Relaxed structures from a DFT study of these cases:
- a layer of atomic F on the Mo(100) surface; 10.1 F atoms/nm²
- subsurface interstitial F under the Mo(100) surface
- inward diffusion of F at the Mo(100) surface
- outward diffusion of F at the Mo(100) surface
- the transition state for diffusion of F into the Mo(100) surface

They can include metastable forms, forms that only their symmetry keeps from distorting, and reference structures, such as a clean host or a free molecule. Many lattices were held, and may come from another functional. Learned potentials proposed many of the starting structures, and made any amorphous part.

A slab (8 F and 56 Mo atoms), relaxed in rev-vdW-DF2 with the first 16 atoms held:
64
Lattice="8.9059 0 0 0 8.9059 0 0 0 22.9" pbc="T T F"
Mo 2.227 0 5.5
Mo 6.679 0 5.5
Mo 0 2.227 5.5
Mo 4.453 2.227 5.5
Mo 2.227 4.453 5.5
Mo 6.679 4.453 5.5
Mo 0 6.679 5.5
Mo 4.453 6.679 5.5
Mo 0 0 7.074
Mo 4.453 0 7.074
Mo 2.227 2.227 7.074
Mo 6.679 2.227 7.074
Mo 0 4.453 7.074
Mo 4.453 4.453 7.074
Mo 2.227 6.679 7.074
Mo 6.679 6.679 7.074
Mo 2.226 0 8.622
Mo 6.679 0 8.622
Mo 0 2.227 8.622
Mo 4.453 2.227 8.622
Mo 2.226 4.453 8.622
Mo 6.679 4.453 8.622
Mo 0 6.679 8.622
Mo 4.453 6.68 8.622
Mo 0.001 -0.001 10.219
Mo 4.454 -0.001 10.219
Mo 2.227 2.226 10.219
Mo 6.68 2.226 10.219
Mo 0.001 4.452 10.219
Mo 4.454 4.452 10.219
Mo 2.227 6.679 10.219
Mo 6.68 6.679 10.219
Mo 2.226 0.001 11.767
Mo 6.679 0.001 11.767
Mo 0 2.227 11.767
Mo 4.453 2.227 11.767
Mo 2.226 4.454 11.767
Mo 6.679 4.454 11.767
Mo 0 6.68 11.767
Mo 4.453 6.68 11.767
Mo 0 0.001 13.345
Mo 4.452 0.001 13.345
Mo 2.226 2.227 13.345
Mo 6.679 2.227 13.345
Mo 0 4.454 13.345
Mo 4.452 4.454 13.345
Mo 2.226 6.68 13.345
Mo 6.679 6.68 13.345
Mo 2.225 0.002 14.874
Mo 6.678 0.002 14.874
Mo 4.452 2.229 14.875
Mo 8.905 2.229 14.875
Mo 2.225 4.455 14.875
Mo 6.678 4.455 14.875
Mo 4.452 6.682 14.874
Mo 8.905 6.682 14.874
F 1.112 1.115 16.304
F 5.562 1.112 16.305
F 3.34 3.343 16.305
F 7.789 3.339 16.305
F 1.109 5.565 16.305
F 5.567 5.57 16.305
F 3.336 7.792 16.305
F 7.792 7.795 16.305

A slab (8 F and 56 Mo atoms), relaxed in rev-vdW-DF2 with the first 16 atoms held:
64
Lattice="8.9059 0 0 0 8.9059 0 0 0 22.9" pbc="T T F"
Mo 2.227 0 5.5
Mo 6.679 0 5.5
Mo 0 2.227 5.5
Mo 4.453 2.227 5.5
Mo 2.227 4.453 5.5
Mo 6.679 4.453 5.5
Mo 0 6.679 5.5
Mo 4.453 6.679 5.5
Mo 0 0 7.074
Mo 4.453 0 7.074
Mo 2.227 2.227 7.074
Mo 6.679 2.227 7.074
Mo 0 4.453 7.074
Mo 4.453 4.453 7.074
Mo 2.227 6.679 7.074
Mo 6.679 6.679 7.074
Mo 2.227 0.004 8.622
Mo 6.681 0.001 8.62
Mo 0.002 2.226 8.621
Mo 4.454 2.228 8.621
Mo 2.225 4.455 8.617
Mo 6.68 4.452 8.628
Mo 4.455 6.678 8.623
Mo 8.905 6.68 8.624
Mo 0.001 0 10.217
Mo 4.456 0.001 10.21
Mo 2.229 2.228 10.227
Mo 6.685 2.224 10.227
Mo 4.452 4.444 10.226
Mo 8.903 4.452 10.216
Mo 2.228 6.68 10.217
Mo 6.674 6.673 10.212
Mo 2.233 4.448 11.749
Mo 2.229 0.021 11.767
Mo 0.019 2.226 11.767
Mo 4.454 2.232 11.77
Mo 6.663 4.445 11.792
Mo 4.449 6.682 11.764
Mo 8.9 6.685 11.764
Mo 6.691 8.892 11.756
Mo 8.899 4.436 13.331
Mo 2.191 6.692 13.331
Mo 6.671 6.663 13.334
Mo 4.465 8.863 13.305
Mo 0.02 0.014 13.352
Mo 6.684 2.201 13.35
Mo 2.279 2.262 13.384
Mo 4.421 4.475 13.373
Mo 2.018 4.712 14.824
Mo 2.298 0.051 14.871
Mo 4.602 2.099 14.857
Mo 0.045 2.236 14.872
Mo 4.469 6.662 14.885
Mo 8.765 6.668 14.92
Mo 6.734 8.816 14.873
Mo 6.687 4.533 14.974
F 5.602 0.813 16.329
F 1.166 1.12 16.315
F 5.351 3.352 16.269
F 7.981 3.372 16.314
F 3.342 7.826 16.301
F 1.025 5.611 16.408
F 5.654 5.87 16.363
F 7.776 7.76 16.388

A slab (8 F and 56 Mo atoms), relaxed in rev-vdW-DF2 with the first 16 atoms held:
64
Lattice="8.9059 0 0 0 8.9059 0 0 0 22.9" pbc="T T F"
Mo 2.227 0 5.5
Mo 6.679 0 5.5
Mo 0 2.227 5.5
Mo 4.453 2.227 5.5
Mo 2.227 4.453 5.5
Mo 6.679 4.453 5.5
Mo 0 6.679 5.5
Mo 4.453 6.679 5.5
Mo 0 0 7.074
Mo 4.453 0 7.074
Mo 2.227 2.227 7.074
Mo 6.679 2.227 7.074
Mo 0 4.453 7.074
Mo 4.453 4.453 7.074
Mo 2.227 6.679 7.074
Mo 6.679 6.679 7.074
Mo 2.225 0 8.63
Mo 0.004 2.225 8.629
Mo 4.454 2.218 8.629
Mo 2.225 4.455 8.632
Mo 6.688 4.454 8.627
Mo 4.45 6.678 8.625
Mo 8.904 6.684 8.631
Mo 6.676 8.902 8.631
Mo 4.429 4.474 10.088
Mo 0 0.007 10.229
Mo 2.226 2.23 10.25
Mo 6.695 2.202 10.227
Mo 0.022 4.456 10.212
Mo 2.218 6.685 10.245
Mo 6.672 6.683 10.23
Mo 4.446 8.876 10.231
Mo 2.198 0.001 11.79
Mo 4.394 2.058 11.79
Mo 0.017 2.219 11.797
Mo 2.173 4.476 11.834
Mo 6.862 4.508 11.771
Mo 4.403 6.699 11.821
Mo 8.901 6.715 11.786
Mo 6.698 8.895 11.791
F 4.876 4.056 12.077
Mo 8.894 0.027 13.384
Mo 2.231 2.246 13.429
Mo 6.717 2.205 13.404
Mo 8.87 4.491 13.36
Mo 2.156 6.737 13.397
Mo 6.636 6.671 13.414
Mo 4.447 8.879 13.365
Mo 4.1 4.532 13.961
Mo 2.212 0.046 14.928
Mo 4.69 1.979 14.876
Mo 0.041 2.272 14.936
Mo 6.701 4.471 14.938
Mo 1.858 4.687 14.991
Mo 4.475 6.728 15.042
Mo 8.75 6.852 14.962
Mo 6.716 8.87 14.974
F 1.085 1.125 16.385
F 7.846 3.411 16.377
F 5.708 5.683 16.428
F 3.306 7.903 16.404
F 5.648 1.05 16.481
F 0.964 5.795 16.494
F 7.767 7.874 16.495

A slab (8 F and 56 Mo atoms), relaxed in rev-vdW-DF2 with the first 16 atoms held:
64
Lattice="8.9059 0 0 0 8.9059 0 0 0 22.9" pbc="T T F"
Mo 2.227 0 5.5
Mo 6.679 0 5.5
Mo 0 2.227 5.5
Mo 4.453 2.227 5.5
Mo 2.227 4.453 5.5
Mo 6.679 4.453 5.5
Mo 0 6.679 5.5
Mo 4.453 6.679 5.5
Mo 0 0 7.074
Mo 4.453 0 7.074
Mo 2.227 2.227 7.074
Mo 6.679 2.227 7.074
Mo 0 4.453 7.074
Mo 4.453 4.453 7.074
Mo 2.227 6.679 7.074
Mo 6.679 6.679 7.074
Mo 2.241 0.021 8.599
Mo 6.663 0.006 8.631
Mo 4.456 2.227 8.645
Mo 8.897 2.242 8.627
Mo 2.234 4.432 8.625
Mo 6.675 4.453 8.643
Mo 4.471 6.673 8.623
Mo 8.888 6.666 8.604
Mo 2.381 6.523 10.128
Mo 4.46 0.004 10.246
Mo 8.768 0.147 10.151
Mo 6.66 2.251 10.244
Mo 4.475 4.429 10.25
Mo 8.895 4.446 10.245
Mo 6.666 6.673 10.239
Mo 2.233 2.243 10.251
F 1.158 7.809 11.121
Mo 0.024 2.244 11.825
Mo 4.471 2.269 11.801
Mo 2.229 4.447 11.813
Mo 6.629 4.424 11.813
Mo 4.459 6.675 11.821
Mo 6.683 8.903 11.818
Mo 8.702 6.515 11.902
Mo 2.404 0.247 11.994
Mo 4.51 0.01 13.429
Mo 6.694 2.223 13.38
Mo 4.435 4.437 13.43
Mo 8.876 4.442 13.425
Mo 8.9 0.042 13.501
Mo 2.273 2.304 13.514
Mo 2.239 6.681 13.469
Mo 6.639 6.659 13.451
Mo 4.726 2.035 14.911
Mo 1.996 4.73 14.909
Mo 2.206 0.061 14.997
Mo 8.902 2.216 14.984
Mo 6.596 4.446 14.974
Mo 4.393 6.697 14.969
Mo 8.811 6.771 15.016
Mo 6.799 8.813 15.009
F 7.732 3.311 16.394
F 5.524 5.545 16.42
F 3.328 7.809 16.415
F 1.054 1.094 16.452
F 5.664 1.086 16.478
F 1.032 5.645 16.499
F 7.785 7.793 16.545

A slab (8 F and 56 Mo atoms), relaxed in rev-vdW-DF2 with the first 16 atoms held:
64
Lattice="8.9059 0 0 0 8.9059 0 0 0 22.9" pbc="T T F"
Mo 2.227 0 5.5
Mo 6.679 0 5.5
Mo 0 2.227 5.5
Mo 4.453 2.227 5.5
Mo 2.227 4.453 5.5
Mo 6.679 4.453 5.5
Mo 0 6.679 5.5
Mo 4.453 6.679 5.5
Mo 0 0 7.074
Mo 4.453 0 7.074
Mo 2.227 2.227 7.074
Mo 6.679 2.227 7.074
Mo 0 4.453 7.074
Mo 4.453 4.453 7.074
Mo 2.227 6.679 7.074
Mo 6.679 6.679 7.074
Mo 6.675 0 8.63
Mo 4.45 2.228 8.627
Mo 8.899 2.224 8.628
Mo 2.227 4.45 8.627
Mo 6.68 4.454 8.631
Mo 0 6.675 8.63
Mo 4.454 6.68 8.631
Mo 2.224 8.899 8.628
Mo 2.245 2.245 10.096
Mo 4.46 0 10.237
Mo 6.66 2.23 10.223
Mo 0 4.46 10.237
Mo 4.457 4.457 10.242
Mo 2.23 6.66 10.223
Mo 6.681 6.681 10.23
Mo 8.892 8.892 10.227
Mo 4.497 2.258 11.811
Mo 8.737 2.295 11.79
Mo 2.258 4.498 11.813
Mo 6.672 4.481 11.796
Mo 4.481 6.672 11.796
Mo 8.891 6.673 11.792
Mo 2.295 8.737 11.79
Mo 6.673 8.891 11.792
F 1.821 1.82 12.104
Mo 4.471 0.014 13.414
Mo 6.699 2.225 13.363
Mo 0.014 4.47 13.414
Mo 4.484 4.483 13.387
Mo 2.225 6.699 13.364
Mo 6.687 6.687 13.376
Mo 8.901 8.901 13.414
Mo 2.475 2.475 13.992
Mo 6.685 4.426 14.932
Mo 4.427 6.684 14.932
Mo 4.759 2.116 14.963
Mo 8.875 2.172 14.965
Mo 2.119 4.758 14.963
Mo 8.823 6.77 14.954
Mo 6.771 8.823 14.955
Mo 2.173 8.875 14.965
F 0.981 0.982 16.412
F 7.723 3.289 16.388
F 5.578 5.577 16.355
F 3.288 7.721 16.389
F 5.654 0.989 16.468
F 1.007 5.667 16.466
F 7.77 7.768 16.475

A slab (8 F and 56 Mo atoms), relaxed in rev-vdW-DF2 with the first 16 atoms held:
64
Lattice="8.9059 0 0 0 8.9059 0 0 0 22.9" pbc="T T F"
Mo 2.227 0 5.5
Mo 6.679 0 5.5
Mo 0 2.227 5.5
Mo 4.453 2.227 5.5
Mo 2.227 4.453 5.5
Mo 6.679 4.453 5.5
Mo 0 6.679 5.5
Mo 4.453 6.679 5.5
Mo 0 0 7.074
Mo 4.453 0 7.074
Mo 2.227 2.227 7.074
Mo 6.679 2.227 7.074
Mo 0 4.453 7.074
Mo 4.453 4.453 7.074
Mo 2.227 6.679 7.074
Mo 6.679 6.679 7.074
Mo 2.224 0.001 8.619
Mo 0.001 2.224 8.619
Mo 4.467 2.229 8.626
Mo 2.229 4.467 8.626
Mo 6.683 4.455 8.631
Mo 4.455 6.683 8.631
Mo 8.903 6.682 8.635
Mo 6.682 8.903 8.635
Mo 2.194 2.194 10.079
Mo 6.716 2.227 10.229
Mo 4.469 4.469 10.24
Mo 8.897 4.456 10.233
Mo 2.227 6.716 10.229
Mo 6.673 6.673 10.229
Mo 4.456 8.897 10.233
Mo 8.903 8.903 10.23
Mo 4.66 2.14 11.774
Mo 8.89 2.209 11.809
Mo 6.663 4.459 11.8
Mo 2.14 4.66 11.774
Mo 4.459 6.663 11.8
Mo 8.864 6.699 11.795
Mo 2.209 8.89 11.809
Mo 6.699 8.864 11.795
F 2.698 2.698 12.031
Mo 6.708 2.192 13.382
Mo 8.868 4.449 13.409
Mo 2.192 6.708 13.382
Mo 6.652 6.651 13.384
Mo 4.45 8.867 13.409
Mo 8.901 8.902 13.4
Mo 4.432 4.433 13.473
Mo 2.164 2.164 13.934
Mo 4.751 1.978 14.919
Mo 6.628 4.428 14.937
Mo 1.977 4.75 14.919
Mo 4.428 6.627 14.937
Mo 8.781 6.743 14.979
Mo 6.743 8.78 14.979
Mo 8.851 2.136 15.056
Mo 2.136 8.85 15.056
F 7.706 3.327 16.411
F 5.563 5.563 16.393
F 3.326 7.706 16.411
F 0.873 0.873 16.525
F 5.656 0.976 16.492
F 0.976 5.656 16.493
F 7.727 7.726 16.498

A slab (8 F and 56 Mo atoms), relaxed in rev-vdW-DF2 with the first 16 atoms held:
64
Lattice="8.9059 0 0 0 8.9059 0 0 0 22.9" pbc="T T F"
Mo 2.227 0 5.5
Mo 6.679 0 5.5
Mo 0 2.227 5.5
Mo 4.453 2.227 5.5
Mo 2.227 4.453 5.5
Mo 6.679 4.453 5.5
Mo 0 6.679 5.5
Mo 4.453 6.679 5.5
Mo 0 0 7.074
Mo 4.453 0 7.074
Mo 2.227 2.227 7.074
Mo 6.679 2.227 7.074
Mo 0 4.453 7.074
Mo 4.453 4.453 7.074
Mo 2.227 6.679 7.074
Mo 6.679 6.679 7.074
Mo 2.226 0.001 8.625
Mo 0.001 2.227 8.62
Mo 4.453 2.23 8.623
Mo 2.228 4.453 8.622
Mo 6.68 4.454 8.622
Mo 0.001 6.679 8.629
Mo 4.451 6.681 8.617
Mo 6.681 8.905 8.623
Mo 4.455 0 10.217
Mo 2.227 2.226 10.217
Mo 6.682 2.228 10.211
Mo 0.006 4.451 10.227
Mo 4.455 4.454 10.227
Mo 2.223 6.678 10.216
Mo 6.678 6.67 10.226
Mo 8.902 8.899 10.211
Mo 2.221 0.006 11.765
Mo 6.676 0.001 11.764
Mo 0.011 2.214 11.757
Mo 4.456 2.248 11.767
Mo 2.246 4.453 11.767
Mo 6.68 4.459 11.771
Mo 4.457 6.672 11.751
Mo 8.89 6.671 11.792
Mo 4.418 0.012 13.328
Mo 6.69 2.184 13.306
Mo 2.22 6.663 13.332
Mo 8.896 8.89 13.334
Mo 2.245 2.24 13.351
Mo 0.004 4.427 13.352
Mo 4.504 4.487 13.387
Mo 6.646 6.7 13.374
Mo 4.253 6.943 14.824
Mo 0.057 2.135 14.871
Mo 4.523 2.281 14.869
Mo 6.821 4.326 14.858
Mo 2.262 4.469 14.873
Mo 2.084 8.889 14.92
Mo 6.7 8.875 14.886
Mo 0.016 6.757 14.975
F 5.568 1.145 16.294
F 7.828 3.04 16.325
F 3.393 3.356 16.308
F 1.311 5.606 16.324
F 7.59 5.575 16.264
F 1.1 1.08 16.389
F 3.258 7.841 16.409
F 7.882 8.093 16.368

A slab (8 F and 56 Mo atoms), relaxed in rev-vdW-DF2 with the first 16 atoms held:
64
Lattice="8.9059 0 0 0 8.9059 0 0 0 22.9" pbc="T T F"
Mo 2.227 0 5.5
Mo 6.679 0 5.5
Mo 0 2.227 5.5
Mo 4.453 2.227 5.5
Mo 2.227 4.453 5.5
Mo 6.679 4.453 5.5
Mo 0 6.679 5.5
Mo 4.453 6.679 5.5
Mo 0 0 7.074
Mo 4.453 0 7.074
Mo 2.227 2.227 7.074
Mo 6.679 2.227 7.074
Mo 0 4.453 7.074
Mo 4.453 4.453 7.074
Mo 2.227 6.679 7.074
Mo 6.679 6.679 7.074
Mo 2.226 0.001 8.626
Mo 0.001 2.226 8.62
Mo 4.455 2.227 8.622
Mo 2.224 4.454 8.617
Mo 6.679 4.454 8.627
Mo 4.454 6.679 8.624
Mo 8.905 6.679 8.627
Mo 6.682 8.903 8.623
Mo 4.455 -0.001 10.213
Mo 2.228 2.229 10.221
Mo 6.683 2.228 10.216
Mo 4.453 4.453 10.218
Mo 8.901 4.457 10.226
Mo 2.225 6.681 10.215
Mo 6.677 6.677 10.226
Mo 0.001 8.904 10.213
Mo 2.238 4.447 11.743
Mo 2.234 0.019 11.774
Mo 0.021 2.222 11.762
Mo 4.442 2.229 11.757
Mo 6.664 4.452 11.793
Mo 4.447 6.669 11.768
Mo 8.896 6.68 11.786
Mo 6.68 8.904 11.758
Mo 0.001 0.019 13.331
Mo 4.457 0 13.326
Mo 6.686 2.215 13.322
Mo 2.217 6.681 13.321
Mo 2.266 2.243 13.377
Mo 0.009 4.436 13.355
Mo 4.424 4.443 13.354
Mo 6.66 6.686 13.376
Mo 4.715 2.12 14.836
Mo 2.076 4.601 14.799
Mo 0.026 2.2 14.866
Mo 4.413 6.692 14.869
Mo 6.773 8.817 14.894
Mo 2.161 8.861 14.9
Mo 6.594 4.389 14.953
Mo 0.031 6.805 14.971
F 7.764 5.593 16.199
F 1.109 1.074 16.336
F 7.743 3.059 16.308
F 5.245 5.501 16.333
F 3.3 7.806 16.319
F 5.587 1.074 16.356
F 1.415 5.638 16.387
F 7.904 8.102 16.42

A slab (8 F and 56 Mo atoms), relaxed in rev-vdW-DF2 with the first 16 atoms held:
64
Lattice="8.9059 0 0 0 8.9059 0 0 0 22.9" pbc="T T F"
Mo 2.227 0 5.5
Mo 6.679 0 5.5
Mo 0 2.227 5.5
Mo 4.453 2.227 5.5
Mo 2.227 4.453 5.5
Mo 6.679 4.453 5.5
Mo 0 6.679 5.5
Mo 4.453 6.679 5.5
Mo 0 0 7.074
Mo 4.453 0 7.074
Mo 2.227 2.227 7.074
Mo 6.679 2.227 7.074
Mo 0 4.453 7.074
Mo 4.453 4.453 7.074
Mo 2.227 6.679 7.074
Mo 6.679 6.679 7.074
Mo 2.228 0.005 8.617
Mo 6.678 0.002 8.637
Mo 4.455 2.23 8.628
Mo 8.903 2.226 8.615
Mo 2.23 4.454 8.612
Mo 6.679 4.455 8.626
Mo 0.001 6.68 8.616
Mo 4.454 6.681 8.636
Mo 8.893 -0.001 10.214
Mo 2.228 2.229 10.213
Mo 6.671 2.222 10.224
Mo 0.001 4.447 10.212
Mo 4.452 4.467 10.231
Mo 2.224 6.686 10.225
Mo 6.671 6.676 10.205
Mo 4.452 8.9 10.22
Mo 4.454 6.663 11.733
Mo 8.895 6.677 11.734
Mo 2.211 0.024 11.753
Mo 0.011 2.224 11.764
Mo 4.442 2.265 11.771
Mo 6.667 4.435 11.777
Mo 2.255 4.462 11.756
Mo 6.674 8.896 11.806
Mo 4.441 0.146 13.336
Mo 0.004 4.429 13.32
Mo 6.783 6.614 13.302
Mo 8.894 0.024 13.366
Mo 6.696 2.198 13.367
Mo 2.244 2.273 13.351
Mo 2.012 6.667 13.351
Mo 4.483 4.352 13.477
F 4.024 7.01 13.937
Mo 2.099 4.502 14.822
Mo 2.07 0.235 14.853
Mo 4.679 2.067 14.855
Mo 0.105 2.216 14.94
Mo 6.935 4.292 14.932
Mo 0.004 6.766 14.918
Mo 6.757 8.7 15.201
Mo 5.392 6.828 15.506
F 3.638 7.718 16.154
F 7.931 3.242 16.438
F 1.185 5.546 16.354
F 1.165 1.202 16.49
F 5.667 1.211 16.484
F 8.183 7.938 16.569
F 6.373 5.603 16.712

A slab (8 F and 56 Mo atoms), relaxed in rev-vdW-DF2 with the first 16 atoms held:
64
Lattice="8.9059 0 0 0 8.9059 0 0 0 22.9" pbc="T T F"
Mo 2.227 0 5.5
Mo 6.679 0 5.5
Mo 0 2.227 5.5
Mo 4.453 2.227 5.5
Mo 2.227 4.453 5.5
Mo 6.679 4.453 5.5
Mo 0 6.679 5.5
Mo 4.453 6.679 5.5
Mo 0 0 7.074
Mo 4.453 0 7.074
Mo 2.227 2.227 7.074
Mo 6.679 2.227 7.074
Mo 0 4.453 7.074
Mo 4.453 4.453 7.074
Mo 2.227 6.679 7.074
Mo 6.679 6.679 7.074
Mo 2.225 0.005 8.624
Mo 0.005 2.226 8.624
Mo 4.462 2.22 8.611
Mo 2.22 4.462 8.612
Mo 6.673 4.453 8.621
Mo 4.453 6.673 8.622
Mo 8.896 6.688 8.635
Mo 6.688 8.896 8.635
Mo 0.005 0.006 10.229
Mo 2.219 2.219 10.172
Mo 6.711 2.221 10.214
Mo 4.464 4.463 10.197
Mo 8.873 4.457 10.219
Mo 2.221 6.712 10.214
Mo 6.674 6.674 10.224
Mo 4.457 8.873 10.219
Mo 4.592 2.074 11.654
Mo 2.071 4.592 11.654
Mo 2.229 0.053 11.813
Mo 0.052 2.229 11.814
Mo 6.641 4.439 11.798
Mo 4.439 6.641 11.799
Mo 8.869 6.709 11.789
Mo 6.709 8.869 11.79
F 3.265 3.268 12.647
Mo 6.696 2.194 13.378
Mo 8.873 4.456 13.399
Mo 2.196 6.697 13.379
Mo 6.673 6.673 13.388
Mo 4.456 8.871 13.398
Mo 8.892 8.892 13.395
Mo 4.541 4.54 13.661
Mo 2.093 2.092 13.858
Mo 4.849 1.846 14.99
Mo 8.847 2.128 15.046
Mo 6.675 4.486 14.994
Mo 1.851 4.842 14.988
Mo 4.49 6.67 14.995
Mo 8.764 6.782 15.008
Mo 2.136 8.84 15.045
Mo 6.778 8.766 15.011
F 7.75 3.325 16.443
F 3.328 7.748 16.443
F 0.88 0.873 16.517
F 5.693 5.69 16.462
F 7.756 7.756 16.543
F 5.724 0.906 16.588
F 0.913 5.727 16.581
